Mn4 N5 Ni1 [I4/m] | r2SCAN meta-GGA | crystal density 6.40 g/cm3 | E_compound − E_competing phases 51 meV atom⁻¹ | E_coh 4.57 eV per atom | DOS at E_F 0.19 per eV per atom
N3 Y1 Zr2 [P4/nmm] | r2SCAN meta-GGA | V/N 12.9 Å^3/atom
Ba2 O9 Pb1 Te3 [P3] | the Bethe-Salpeter equation (on r2SCAN's bands) | E_b^BSE (lowest singlet exciton) 0.242 eV | energy separation from S_1 to the first bright excitonic state 0.000 meV | splitting between the lowest singlet and the first non-dark singlet 0.000 meV | total oscillator strength of the first bright excitonic transition 0.73 per nm³ | first bright exciton's oscillator strength in its most strongly absorbed polarisation 1.1 per nm³ | energy of the lowest singlet exciton relative to the lowest triplet 86.7 meV
B4C3 [R-3m] | r2SCAN meta-GGA | net magnetic moment μ 0.00 μ_B/atom
C3 Nb2 Zr1 [P-3m1] | DFT (PBEsol) | electron-phonon-coupling-weighted log-average phonon energy 29.2 meV | intrinsic London penetration depth 54 nm | ξ_0 (clean limit) 83 nm | relative width of the superconducting gap distribution on the Fermi surface 50 % | λ_ep⟨(ħω)²⟩ 1112 meV²
H1 Re3 [P-3m1] | Meep, on r2SCAN | wire-grid extinction ratio (ER) at λ = 365 nm 47.7 dB | optical transmission through the wire-grid polarizer (WGP) at 365 nm 59 %
FeAs2 [Pnnm] | r2SCAN's bands fitted to HSE06's (with spin-orbit coupling) | E_CBM − E_VBM of the bands used (HSE06+SOC) 1.29 eV
Ge4 Si2 Sn1 [P-1] | r2SCAN meta-GGA | V/N 23.5 Å^3/atom